* ZrO2, tetragonal, S.G. P42/nmc, cation sites 6.25% La and 6.25% Ta, relaxed lattice parameters and positions (zero stress), one Zr28La2Ta2O64 SQS, no configurational averaging: r²SCAN+rVV10 (remark: not checked against measurements) shortest cell edge in the pseudocubic setting 5.112 Å, second-longest pseudocubic lattice parameter 5.125 Å, largest of the three pseudocubic cell lengths 5.233 Å